Calculated properties

the reaction Mo(N(CH3)2)4* → Mo(CH3NCH2)(N(CH3)2)3* + H* on Mo(110) precovered with 14.3 Zn per nm², 1.75 nm² cell by optB88-vdW//rev-vdW-DF2 (remark: the same calculation in rev-vdW-DF2 missed its lab check on clean surfaces' barriers; the barrier may be too high, as the path starts above the reactants' lowest state) => barrier height from the adsorbed reactant to the transition state 1.45 eV, apparent activation energy relative to the gas-phase reactant 0.31 eV
amorphous In-Ga-O with In:Ga = 1:5, Ga atom (bonded to 4 O; 3.82 Å from the defect) at an O vacancy holding one H (charge +1; as H on metal; the missing O was bonded to 3 Ga; nearest metals Ga at 1.7 Å, Ga at 2.1 Å, Ga at 2.2 Å, Ga at 3.4 Å and Ga at 3.6 Å) by DFT-r2SCAN (remark: not checked against measurements; a learned potential made the glass; the structure isn't a minimum in HSE06; without the cell's charged background, about 0.2 eV higher per unit of positive charge; with the core hole its sign may differ) => initial-state Ga 1s core-level shift (CLS) from the mean Ga binding energy in the defect-free film 0.07 eV, ΔE_B(Ga 1s, initial state) with respect to the same site in the defect-free cell 0.01 eV
aqueous conversion of [Fe(C8H4O4)(H2O)4]⁺ (octahedral, sextet, ligand bound by 2 carboxyl O) to [Fe(C8H5O4)(OH)(H2O)4]⁺ (octahedral, sextet, ligand bound by 1 carboxyl O, protonated at carboxyl O), balanced by liquid water; ligand, in any protonation state: phthalate by ωB97M-V/SMD//B3LYP-D4 with no outer waters (remark: not checked against measurements) => standard free energy change ΔG° at 25 °C 6.9 kJ/mol
BaF₂(111), ligand transfer F* + Hacac → acac* + HF, which hands acac to a top Ba atom (originally bonded to 7 F), 1.48 nm² surface cell by HSE06-D3(BJ)//r2SCAN+rVV10 (remark: not checked against measurements) => pre-reaction adsorption energy, negative for a bound state -0.91 eV, ΔE_rxn (separated reactants → separated products) 0.19 eV, reaction energy from the separated reactants to the adsorbed products, before desorption -0.57 eV, desorption energy (E_des) of the gas-phase product 0.76 eV